Crystal & System & Theory & Remark & Result \\
\hline
wurtzite AlN with Zn on 4.17% of the cation sites and Zr on 4.17% of the cation sites & stress-free, one quasi-random Al44Zn2Zr2N48 cell & r2SCAN+rVV10 & - & (Z*$_{11}$ + Z*$_{22}$)/2 of Al, mean, with axis 3 along c 2.56 e; mean transverse (Born) effective charge Z*$_T$ of Al for displacement and polarization along c 2.72 e; (Z*$_{11}$ + Z*$_{22}$)/2 of Zn, mean, with axis 3 along c 1.77 e; mean transverse (Born) effective charge Z*$_T$ of Zn for displacement and polarization along c 1.86 e; (Z*$_{11}$ + Z*$_{22}$)/2 of Zr, mean, with axis 3 along c 3.68 e; mean transverse (Born) effective charge Z*$_T$ of Zr for displacement and polarization along c 4.22 e \\
wurtzite Al$_{0.75}$Sc$_{0.25}$N with 4.17% Mg on the cation sublattice and 4.17% O on the anion sublattice & zero pressure, one Al$_{34}$Sc$_{12}$Mg$_2$N$_{46}$O$_2$ SQS & r2SCAN+rVV10 & - & (Z*$_{11}$ + Z*$_{22}$)/2 of Al, mean, with axis 3 along c 2.60 e; mean transverse (Born) effective charge Z*$_T$ of Al for displacement and polarization along c 2.71 e; (Z*$_{11}$ + Z*$_{22}$)/2 of Sc, mean, with axis 3 along c 3.02 e; mean transverse (Born) effective charge Z*$_T$ of Sc for displacement and polarization along c 3.25 e; (Z*$_{11}$ + Z*$_{22}$)/2 of Mg, mean, with axis 3 along c 1.93 e; mean transverse (Born) effective charge Z*$_T$ of Mg for displacement and polarization along c 2.10 e \\
monoclinic (P21/c) HfO2 with Al on 3.12% of the cation sites and Nb on 3.12% of the cation sites & stress-free, one quasi-random Hf30AlNbO64 cell & r2SCAN+rVV10 & - & mean Z* of Al 3.50 e; mean Z* of Hf 5.14 e; mean Z* of Nb 6.09 e; mean Z* of O -2.56 e \\
(Mg, Ta)-codoped w-AlN with Mg on 16.7% and Ta on 8.33% of cation sites & (0001) film, +3% epitaxial strain, one Al$_{36}$Mg$_8$Ta$_4$N$_{48}$ SQS supercell & r2SCAN+rVV10 & - & (Z*$_{11}$ + Z*$_{22}$)/2 of Al, mean, with axis 3 along c 2.61 e; mean transverse (Born) effective charge Z*$_T$ of Al for displacement and polarization along c 2.78 e; (Z*$_{11}$ + Z*$_{22}$)/2 of Mg, mean, with axis 3 along c 1.82 e; mean transverse (Born) effective charge Z*$_T$ of Mg for displacement and polarization along c 2.07 e; (Z*$_{11}$ + Z*$_{22}$)/2 of Ta, mean, with axis 3 along c 3.62 e; mean transverse (Born) effective charge Z*$_T$ of Ta for displacement and polarization along c 4.51 e \\
(Mg, Sn)-codoped w-AlN with Mg on 12.5% and Sn on 12.5% of cation sites & zero pressure, one Al$_{36}$Mg$_6$Sn$_6$N$_{48}$ SQS & r2SCAN+rVV10 & - & (Z*$_{11}$ + Z*$_{22}$)/2 of Al, mean, with axis 3 along c 2.55 e; mean transverse (Born) effective charge Z*$_T$ of Al for displacement and polarization along c 2.69 e; (Z*$_{11}$ + Z*$_{22}$)/2 of Sn, mean, with axis 3 along c 3.18 e; mean transverse (Born) effective charge Z*$_T$ of Sn for displacement and polarization along c 3.44 e; (Z*$_{11}$ + Z*$_{22}$)/2 of Mg, mean, with axis 3 along c 1.81 e; mean transverse (Born) effective charge Z*$_T$ of Mg for displacement and polarization along c 2.00 e \\
wurtzite AlN alloyed with Sc at 16.7% of the cation sites & (0001) film, -1% epitaxial strain, one Al$_{40}$Sc$_8$N$_{48}$ SQS supercell & r2SCAN+rVV10 & - & (Z*$_{11}$ + Z*$_{22}$)/2 of Al, mean, with axis 3 along c 2.58 e; mean transverse (Born) effective charge Z*$_T$ of Al for displacement and polarization along c 2.70 e; (Z*$_{11}$ + Z*$_{22}$)/2 of Sc, mean, with axis 3 along c 2.98 e; mean transverse (Born) effective charge Z*$_T$ of Sc for displacement and polarization along c 3.20 e; (Z*$_{11}$ + Z*$_{22}$)/2 of N, mean, with axis 3 along c -2.64 e; mean transverse (Born) effective charge Z*$_T$ of N for displacement and polarization along c -2.79 e \\
wurtzite AlN with Ca on 16.7% of the cation sites and Ti on 16.7% of the cation sites & (0001) film at -3% biaxial strain, one quasi-random Al32Ca8Ti8N48 cell & r2SCAN+rVV10 & - & (Z*$_{11}$ + Z*$_{22}$)/2 of Al, mean, with axis 3 along c 2.65 e; mean transverse (Born) effective charge Z*$_T$ of Al for displacement and polarization along c 2.76 e; (Z*$_{11}$ + Z*$_{22}$)/2 of Ca, mean, with axis 3 along c 2.26 e; mean transverse (Born) effective charge Z*$_T$ of Ca for displacement and polarization along c 2.28 e; (Z*$_{11}$ + Z*$_{22}$)/2 of Ti, mean, with axis 3 along c 3.42 e; mean transverse (Born) effective charge Z*$_T$ of Ti for displacement and polarization along c 3.54 e \\
La-doped wurtzite AlN with La on 8.33% of cation sites, confined to alternate (0001) planes & unstrained Al$_{44}$La$_4$N$_{48}$ supercell & r2SCAN+rVV10 & - & (Z*$_{11}$ + Z*$_{22}$)/2 of Al, mean, with axis 3 along c 2.58 e; mean transverse (Born) effective charge Z*$_T$ of Al for displacement and polarization along c 2.68 e; (Z*$_{11}$ + Z*$_{22}$)/2 of La, mean, with axis 3 along c 3.82 e; mean transverse (Born) effective charge Z*$_T$ of La for displacement and polarization along c 3.91 e; (Z*$_{11}$ + Z*$_{22}$)/2 of N, mean, with axis 3 along c -2.68 e; mean transverse (Born) effective charge Z*$_T$ of N for displacement and polarization along c -2.79 e \\
tetragonal (P42/nmc) ZrO2 with Al on 6.25% of the cation sites and compensating vacancies on 1.56% of the O sites & clamped to the polar phase's (111) plane at -3% biaxial strain, in its own lowest orientation, one quasi-random Zr30Al2O63 cell & r2SCAN+rVV10 & the tetragonal cell is distorted, and is tetragonal only on average & mean Z* of Al 3.32 e; mean Z* of Zr 5.31 e; mean Z* of O -2.63 e \\
wurtzite AlN alloyed with Y at 33.3% of the cation sites & (0001) film, -1% epitaxial strain, one Al$_{32}$Y$_{16}$N$_{48}$ SQS supercell & r2SCAN+rVV10 & - & (Z*$_{11}$ + Z*$_{22}$)/2 of Al, mean, with axis 3 along c 2.61 e; mean transverse (Born) effective charge Z*$_T$ of Al for displacement and polarization along c 2.71 e; (Z*$_{11}$ + Z*$_{22}$)/2 of Y, mean, with axis 3 along c 3.21 e; mean transverse (Born) effective charge Z*$_T$ of Y for displacement and polarization along c 3.33 e; (Z*$_{11}$ + Z*$_{22}$)/2 of N, mean, with axis 3 along c -2.81 e; mean transverse (Born) effective charge Z*$_T$ of N for displacement and polarization along c -2.92 e \\
wurtzite AlN with Ca on 8.33% of the cation sites and Hf on 8.33% of the cation sites & (0001) film at +3% biaxial strain, one quasi-random Al40Ca4Hf4N48 cell & r2SCAN+rVV10 & - & (Z*$_{11}$ + Z*$_{22}$)/2 of Al, mean, with axis 3 along c 2.59 e; mean transverse (Born) effective charge Z*$_T$ of Al for displacement and polarization along c 2.77 e; (Z*$_{11}$ + Z*$_{22}$)/2 of Ca, mean, with axis 3 along c 2.10 e; mean transverse (Born) effective charge Z*$_T$ of Ca for displacement and polarization along c 2.33 e; (Z*$_{11}$ + Z*$_{22}$)/2 of Hf, mean, with axis 3 along c 3.53 e; mean transverse (Born) effective charge Z*$_T$ of Hf for displacement and polarization along c 4.27 e \\
wurtzite AlN with Mg on 12.5% of the cation sites and Mo on 4.17% of the cation sites & stress-free, one quasi-random Al40Mg6Mo2N48 cell & r2SCAN+rVV10 & - & (Z*$_{11}$ + Z*$_{22}$)/2 of Al, mean, with axis 3 along c 2.59 e; mean transverse (Born) effective charge Z*$_T$ of Al for displacement and polarization along c 2.74 e; (Z*$_{11}$ + Z*$_{22}$)/2 of Mg, mean, with axis 3 along c 1.83 e; mean transverse (Born) effective charge Z*$_T$ of Mg for displacement and polarization along c 2.11 e; (Z*$_{11}$ + Z*$_{22}$)/2 of Mo, mean, with axis 3 along c 3.28 e; mean transverse (Born) effective charge Z*$_T$ of Mo for displacement and polarization along c 4.32 e \\
wurtzite AlN with Zn on 8.33% of the cation sites and Hf on 8.33% of the cation sites & stress-free, one quasi-random Al40Zn4Hf4N48 cell & r2SCAN+rVV10 & - & (Z*$_{11}$ + Z*$_{22}$)/2 of Al, mean, with axis 3 along c 2.58 e; mean transverse (Born) effective charge Z*$_T$ of Al for displacement and polarization along c 2.73 e; (Z*$_{11}$ + Z*$_{22}$)/2 of Zn, mean, with axis 3 along c 1.80 e; mean transverse (Born) effective charge Z*$_T$ of Zn for displacement and polarization along c 1.98 e; (Z*$_{11}$ + Z*$_{22}$)/2 of Hf, mean, with axis 3 along c 3.51 e; mean transverse (Born) effective charge Z*$_T$ of Hf for displacement and polarization along c 4.19 e \\
(Mg, Si)-codoped w-AlN with Mg on 12.5% and Si on 12.5% of cation sites & zero pressure, one Al$_{36}$Mg$_6$Si$_6$N$_{48}$ SQS & r2SCAN+rVV10 & - & (Z*$_{11}$ + Z*$_{22}$)/2 of Al, mean, with axis 3 along c 2.55 e; mean transverse (Born) effective charge Z*$_T$ of Al for displacement and polarization along c 2.70 e; (Z*$_{11}$ + Z*$_{22}$)/2 of Si, mean, with axis 3 along c 3.10 e; mean transverse (Born) effective charge Z*$_T$ of Si for displacement and polarization along c 3.18 e; (Z*$_{11}$ + Z*$_{22}$)/2 of Mg, mean, with axis 3 along c 1.81 e; mean transverse (Born) effective charge Z*$_T$ of Mg for displacement and polarization along c 1.97 e \\
(Zn, Hf)-codoped w-AlN with Zn on 8.33% and Hf on 8.33% of cation sites & (0001) film, +2% epitaxial strain, one Al$_{40}$Zn$_4$Hf$_4$N$_{48}$ SQS supercell & r2SCAN+rVV10 & - & (Z*$_{11}$ + Z*$_{22}$)/2 of Al, mean, with axis 3 along c 2.59 e; mean transverse (Born) effective charge Z*$_T$ of Al for displacement and polarization along c 2.77 e; (Z*$_{11}$ + Z*$_{22}$)/2 of Zn, mean, with axis 3 along c 1.86 e; mean transverse (Born) effective charge Z*$_T$ of Zn for displacement and polarization along c 2.01 e; (Z*$_{11}$ + Z*$_{22}$)/2 of Hf, mean, with axis 3 along c 3.48 e; mean transverse (Born) effective charge Z*$_T$ of Hf for displacement and polarization along c 4.31 e \\
wurtzite Al0.75Sc0.25N with Zn on 2.08% of the cation sites and O on 2.08% of the anion sites & stress-free, one quasi-random Al35Sc12ZnN47O cell & r2SCAN+rVV10 & - & (Z*$_{11}$ + Z*$_{22}$)/2 of Al, mean, with axis 3 along c 2.61 e; mean transverse (Born) effective charge Z*$_T$ of Al for displacement and polarization along c 2.73 e; (Z*$_{11}$ + Z*$_{22}$)/2 of Sc, mean, with axis 3 along c 3.02 e; mean transverse (Born) effective charge Z*$_T$ of Sc for displacement and polarization along c 3.24 e; (Z*$_{11}$ + Z*$_{22}$)/2 of Zn, mean, with axis 3 along c 1.77 e; mean transverse (Born) effective charge Z*$_T$ of Zn for displacement and polarization along c 1.96 e \\
polar orthorhombic (Pca21) HfO2 with Al on 6.25% of the cation sites and compensating vacancies on 1.56% of the O sites & (001) film at -3% biaxial strain, one quasi-random Hf30Al2O63 cell & r2SCAN+rVV10 & - & mean Z* of Al 3.37 e; mean Z* of Hf 5.16 e; mean Z* of O -2.56 e \\
wurtzite AlN with Zn on 4.17% of the cation sites and Ti on 4.17% of the cation sites & stress-free, one quasi-random Al44Zn2Ti2N48 cell & r2SCAN+rVV10 & - & (Z*$_{11}$ + Z*$_{22}$)/2 of Al, mean, with axis 3 along c 2.57 e; mean transverse (Born) effective charge Z*$_T$ of Al for displacement and polarization along c 2.72 e; (Z*$_{11}$ + Z*$_{22}$)/2 of Zn, mean, with axis 3 along c 1.75 e; mean transverse (Born) effective charge Z*$_T$ of Zn for displacement and polarization along c 1.90 e; (Z*$_{11}$ + Z*$_{22}$)/2 of Ti, mean, with axis 3 along c 3.16 e; mean transverse (Born) effective charge Z*$_T$ of Ti for displacement and polarization along c 3.79 e \\
t-phase Hf$_{0.5}$Zr$_{0.5}$O$_2$ (P42/nmc) with 6.25% Al (cation-site basis) and 1.56% compensating O vacancies (O-site basis) & film constrained in plane to the (001) net of the polar phase, biaxially strained by -2%, own lowest-energy orientation, alloy modeled by one Hf$_{15}$Zr$_{15}$Al$_2$O$_{63}$ SQS & r2SCAN+rVV10 & - & mean Z* of Al 3.24 e; mean Z* of Hf 5.24 e; mean Z* of Zr 5.37 e; mean Z* of O -2.63 e \\
wurtzite Al$_{0.67}$Sc$_{0.33}$N alloyed with Ga at 16.7% of the cation sites & (0001) film, -3% epitaxial strain, one Al$_{24}$Sc$_{16}$Ga$_8$N$_{48}$ SQS supercell & r2SCAN+rVV10 & - & (Z*$_{11}$ + Z*$_{22}$)/2 of Al, mean, with axis 3 along c 2.63 e; mean transverse (Born) effective charge Z*$_T$ of Al for displacement and polarization along c 2.70 e; (Z*$_{11}$ + Z*$_{22}$)/2 of Sc, mean, with axis 3 along c 3.06 e; mean transverse (Born) effective charge Z*$_T$ of Sc for displacement and polarization along c 3.17 e; (Z*$_{11}$ + Z*$_{22}$)/2 of Ga, mean, with axis 3 along c 2.62 e; mean transverse (Born) effective charge Z*$_T$ of Ga for displacement and polarization along c 2.82 e \\
wurtzite Al$_{0.75}$Sc$_{0.25}$N alloyed with Y at 8.33% of the cation sites & zero pressure, one Al$_{32}$Sc$_{12}$Y$_4$N$_{48}$ SQS & r2SCAN+rVV10 & - & (Z*$_{11}$ + Z*$_{22}$)/2 of Al, mean, with axis 3 along c 2.63 e; mean transverse (Born) effective charge Z*$_T$ of Al for displacement and polarization along c 2.74 e; (Z*$_{11}$ + Z*$_{22}$)/2 of Y, mean, with axis 3 along c 3.20 e; mean transverse (Born) effective charge Z*$_T$ of Y for displacement and polarization along c 3.35 e; (Z*$_{11}$ + Z*$_{22}$)/2 of Sc, mean, with axis 3 along c 3.01 e; mean transverse (Born) effective charge Z*$_T$ of Sc for displacement and polarization along c 3.29 e \\
Al-doped m-Hf$_{0.75}$Zr$_{0.25}$O$_2$ (P21/c), 12.5 cat% Al, with 3.12% compensating O vacancies & zero pressure, one Hf$_{21}$Zr$_7$Al$_4$O$_{62}$ SQS & r2SCAN+rVV10 & - & mean Z* of Al 3.29 e; mean Z* of Hf 5.05 e; mean Z* of Zr 5.09 e; mean Z* of O -2.50 e \\
wurtzite AlN with Be on 25% of the cation sites and Hf on 25% of the cation sites & stress-free, one quasi-random Al24Be12Hf12N48 cell & r2SCAN+rVV10 & - & (Z*$_{11}$ + Z*$_{22}$)/2 of Al, mean, with axis 3 along c 2.65 e; mean transverse (Born) effective charge Z*$_T$ of Al for displacement and polarization along c 2.84 e; (Z*$_{11}$ + Z*$_{22}$)/2 of Be, mean, with axis 3 along c 1.88 e; mean transverse (Born) effective charge Z*$_T$ of Be for displacement and polarization along c 1.84 e; (Z*$_{11}$ + Z*$_{22}$)/2 of Hf, mean, with axis 3 along c 3.64 e; mean transverse (Born) effective charge Z*$_T$ of Hf for displacement and polarization along c 4.49 e \\
Al$_{0.75}$Sc$_{0.25}$N (wurtzite), Hf content 6.25% of cation sites, compensating cation vacancies 2.08% of cation sites & (0001) film, 0% epitaxial strain, one Al$_{32}$Sc$_{12}$Hf$_3$N$_{48}$ SQS supercell & r2SCAN+rVV10 & - & (Z*$_{11}$ + Z*$_{22}$)/2 of Al, mean, with axis 3 along c 2.64 e; mean transverse (Born) effective charge Z*$_T$ of Al for displacement and polarization along c 2.76 e; (Z*$_{11}$ + Z*$_{22}$)/2 of Sc, mean, with axis 3 along c 3.00 e; mean transverse (Born) effective charge Z*$_T$ of Sc for displacement and polarization along c 3.37 e; (Z*$_{11}$ + Z*$_{22}$)/2 of Hf, mean, with axis 3 along c 3.64 e; mean transverse (Born) effective charge Z*$_T$ of Hf for displacement and polarization along c 4.55 e \\
tetragonal (P42/nmc) HfO2 with Al on 12.5% of the cation sites and compensating vacancies on 3.12% of the O sites, with the dopants clustered on neighbouring sites & unstrained Hf$_{28}$Al$_4$O$_{62}$ supercell & r2SCAN+rVV10 & the tetragonal cell is distorted, and is tetragonal only on average & mean Z* of Al 3.14 e; mean Z* of Hf 5.10 e; mean Z* of O -2.51 e \\
Al-Ta co-doped m-ZrO$_2$ (P21/c), 3.12 cat% Al and 3.12 cat% Ta & zero pressure, one Zr$_{30}$AlTaO$_{64}$ SQS & r2SCAN+rVV10 & - & mean Z* of Al 3.54 e; mean Z* of Zr 5.29 e; mean Z* of Ta 6.27 e; mean Z* of O -2.63 e \\
wurtzite AlN with Mg on 16.7% of the cation sites and Si on 16.7% of the cation sites & stress-free, one quasi-random Al32Mg8Si8N48 cell & r2SCAN+rVV10 & - & (Z*$_{11}$ + Z*$_{22}$)/2 of Al, mean, with axis 3 along c 2.55 e; mean transverse (Born) effective charge Z*$_T$ of Al for displacement and polarization along c 2.70 e; (Z*$_{11}$ + Z*$_{22}$)/2 of Mg, mean, with axis 3 along c 1.83 e; mean transverse (Born) effective charge Z*$_T$ of Mg for displacement and polarization along c 1.97 e; (Z*$_{11}$ + Z*$_{22}$)/2 of Si, mean, with axis 3 along c 3.09 e; mean transverse (Born) effective charge Z*$_T$ of Si for displacement and polarization along c 3.17 e \\
(Ga, La)-codoped w-AlN with Ga on 16.7% and La on 16.7% of cation sites & zero pressure, one Al$_{32}$Ga$_8$La$_8$N$_{48}$ SQS & r2SCAN+rVV10 & - & (Z*$_{11}$ + Z*$_{22}$)/2 of Al, mean, with axis 3 along c 2.62 e; mean transverse (Born) effective charge Z*$_T$ of Al for displacement and polarization along c 2.73 e; (Z*$_{11}$ + Z*$_{22}$)/2 of Ga, mean, with axis 3 along c 2.63 e; mean transverse (Born) effective charge Z*$_T$ of Ga for displacement and polarization along c 2.75 e; (Z*$_{11}$ + Z*$_{22}$)/2 of La, mean, with axis 3 along c 3.87 e; mean transverse (Born) effective charge Z*$_T$ of La for displacement and polarization along c 3.89 e \\
polar orthorhombic (Pca21) ZrO2 with Al on 6.25% of the cation sites, Sc on 6.25% of the cation sites and compensating vacancies on 3.12% of the O sites & stress-free, one quasi-random Zr28Al2Sc2O62 cell & r2SCAN+rVV10 & a more distorted form of the stress-free polar phase is lower & mean Z* of Al 3.24 e; mean Z* of Zr 5.29 e; mean Z* of Sc 4.03 e; mean Z* of O -2.62 e \\
(Ca, Hf)-codoped w-AlN with Ca on 16.7% and Hf on 16.7% of cation sites & (0001) film, +1% epitaxial strain, one Al$_{32}$Ca$_8$Hf$_8$N$_{48}$ SQS supercell & r2SCAN+rVV10 & - & (Z*$_{11}$ + Z*$_{22}$)/2 of Al, mean, with axis 3 along c 2.64 e; mean transverse (Born) effective charge Z*$_T$ of Al for displacement and polarization along c 2.75 e; (Z*$_{11}$ + Z*$_{22}$)/2 of Ca, mean, with axis 3 along c 2.16 e; mean transverse (Born) effective charge Z*$_T$ of Ca for displacement and polarization along c 2.24 e; (Z*$_{11}$ + Z*$_{22}$)/2 of Hf, mean, with axis 3 along c 3.48 e; mean transverse (Born) effective charge Z*$_T$ of Hf for displacement and polarization along c 3.88 e \\
wurtzite AlN with Mg on 8.33% of the cation sites and Ti on 8.33% of the cation sites & (0001) film at -2% biaxial strain, one quasi-random Al40Mg4Ti4N48 cell & r2SCAN+rVV10 & - & (Z*$_{11}$ + Z*$_{22}$)/2 of Al, mean, with axis 3 along c 2.57 e; mean transverse (Born) effective charge Z*$_T$ of Al for displacement and polarization along c 2.72 e; (Z*$_{11}$ + Z*$_{22}$)/2 of Mg, mean, with axis 3 along c 1.82 e; mean transverse (Born) effective charge Z*$_T$ of Mg for displacement and polarization along c 2.09 e; (Z*$_{11}$ + Z*$_{22}$)/2 of Ti, mean, with axis 3 along c 3.43 e; mean transverse (Born) effective charge Z*$_T$ of Ti for displacement and polarization along c 3.79 e \\
(Mg, Ge)-codoped w-AlN with Mg on 16.7% and Ge on 16.7% of cation sites & zero pressure, one Al$_{32}$Mg$_8$Ge$_8$N$_{48}$ SQS & r2SCAN+rVV10 & - & (Z*$_{11}$ + Z*$_{22}$)/2 of Al, mean, with axis 3 along c 2.56 e; mean transverse (Born) effective charge Z*$_T$ of Al for displacement and polarization along c 2.68 e; (Z*$_{11}$ + Z*$_{22}$)/2 of Mg, mean, with axis 3 along c 1.82 e; mean transverse (Born) effective charge Z*$_T$ of Mg for displacement and polarization along c 1.98 e; (Z*$_{11}$ + Z*$_{22}$)/2 of Ge, mean, with axis 3 along c 3.04 e; mean transverse (Born) effective charge Z*$_T$ of Ge for displacement and polarization along c 3.17 e \\